First-principles data

Compound & System & Method & Remark & Shortest bond from adsorbate Cl to surface In [Å] & Shortest bond from adsorbate W to surface As [Å] & Shortest bond from adsorbate Cl to surface Ga [Å] & Largest change in W-Cl bond length on adsorption [Å] \\
\hline
WCl5 adsorbed on the clean In0.5Ga0.5As(110) surface & coverage 0.69 × 10¹⁴ cm⁻², molecular state & r2SCAN+rVV10 & the gap nearly closes, so it's sensitive to the cell and method; the alloy is an ordered stand-in & 2.73 & 2.65 & 2.58 & 0.195 \\